Calculated properties

At the rev-vdW-DF2 level, the reaction Ni(acac)2(g) + 6 Zn(C2H5)2(g) → Ni(s) + 6 Zn(g) + 15 C2H4(g) + 4 CO(g) + 7 H2(g) (acac: acetylacetonate) (remark: this method missed its lab check, putting depositions too far uphill) shows an electronic energy of reaction of 19.31 eV, a thermodynamic driving force as ΔG of reaction at 200 °C, each gas at 1 bar of 1.00 eV, a thermodynamic driving force as ΔG of reaction at 300 °C, each gas at 1 bar of -2.32 eV and a thermodynamic driving force as ΔG of reaction at 400 °C, each gas at 1 bar of -5.61 eV.